Simulation summary

Within LDA, anatase TiO2 with 1 Ga for Ti and 1 V for Ti in 8 formula units (lowest arrangement found, stress-free, space group P-42m, the ideal anatase cell's axes a ≤ b) (remark: the same calculation in r2SCAN+rVV10 missed its lab check) is found to have a soft-mode frequency along a of 245 cm-1, a soft-mode frequency along b of 245 cm-1, a soft-mode frequency along c of 319 cm-1, a soft-mode share of the ionic permittivity along a of 0.51, a soft-mode share of the ionic permittivity along b of 0.51 and a soft-mode share of the ionic permittivity along c of 0.36.
Within detailed balance with unit sticking on optB88-vdW//rev-vdW-DF2, CH₃CH(CH₃)NCHCH₃ on Ni/Si-terminated NiSi(111) (remark: the same calculation in rev-vdW-DF2 missed its lab check on binding energies) is found to have a log10 of the desorption rate constant in s⁻¹ (200 °C) of -3.5, a log10 of the desorption rate constant in s⁻¹ (300 °C) of 0.4 and a log10 of the desorption rate constant in s⁻¹ (400 °C) of 3.2.
the gas-phase dissociation Sn(CH2Ph)Cl3⁺ → Sn(CH2Ph)Cl2 + Cl⁺ was studied in ωB97M-V//ωB97X-D3(BJ) (remark: not checked against measurements), where its dissociation energy at 0 K equals 8.08 eV.
A surface Al atom (bonded to 3 N, and to O of the adsorbate; 0.1 Å above the adsorbate-free surface's top heavy atom; one of 2 alike) beside reacted H2O2 (split into O2 (on Al) and 2 × H (on N)) on bare AlN(10-10) (coverage 1.08 per nm²) was studied in HSE06 ΔSCF on r2SCAN+rVV10 geometries (remark: its lab check passed, but had no case like this; its calibration, in a metal, may not carry over; other products may be lower), where its core-level Al 2p3/2 binding energy (from the vacuum level of the adsorbate-free surface, calibrated to one measured line) equals 77.70 eV.